Computed values

| formula | space group | case | theory | remark | energy of formation [eV] |
|---|---|---|---|---|---|
| Y2NiAl8 | P4/mmm, #123 | neutral nickel antisite on the aluminum site (Ni_Al) (site 3 of 3), 33-atom cell, from the pure elements | LDA | doubtful: it includes the strain energy of another functional's geometry | 0.47 |
| Pb2CdSe2Te | P-3m1, #164 | neutral lead vacancy (V_Pb), 24-atom cell, from the pure elements | PBEsol | - | 1.89 |
| Ni3CuAl2 | P4/mmm, #123 | neutral nickel antisite on the copper site (Ni_Cu), 24-atom cell, from the pure elements | HSE06 | doubtful: it includes the strain energy of another functional's geometry | 0.33 |
| ZrPd5Ga | P4/mmm, #123 | neutral palladium vacancy (V_Pd) (12-fold site), 28-atom cell, from the pure elements | PET-MAD-S 1.6 (machine-learned potential) | - | 1.95 |